Calculated properties

compound & system & theory & average B–O bond length over 3 bonds to the defect B [Å] & net integrated spin magnetization [μ_B] \\
\hline
periclase (MgO) & V_{O}–B_{Mg} pair, charge +2, Cs symmetry & r2SCAN & 1.407 & 1 \\